reaction Cu(hfac)2* → Cu(hfac)* + hfac* on Al/Cu-terminated η2-CuAl(001) (axes b < c < a), hfac: hexafluoroacetylacetonate; r2SCAN+rVV10//rev-vdW-DF2 (remark: the same calculation in rev-vdW-DF2 missed its lab check; it probably has a faster way to split; an earlier saddle may be higher); activation barrier relative to the adsorbed reactant 0.53 eV; E_TS relative to the gas-phase reactant -4.92 eV
elemental iron (Fe) (Im-3m), shear plane (110), shear direction [001], remaining stresses zero; DFT-PBEsol; interatomic distance of the Fe-Fe neighbours stretched most by the load at 0% strain in shear 2.415 angstrom; interatomic distance of the Fe-Fe neighbours stretched most by the load at 1.4% strain in shear 2.431 angstrom; interatomic distance of the Fe-Fe neighbours stretched most by the load at 3.5% strain in shear 2.459 angstrom; interatomic distance of the Fe-Fe neighbours stretched most by the load at 7% strain in shear 2.510 angstrom; interatomic distance of the Fe-Fe neighbours stretched most by the load at 10.5% strain in shear 2.569 angstrom; interatomic distance of the Fe-Fe neighbours stretched most by the load at 14% strain in shear 2.629 angstrom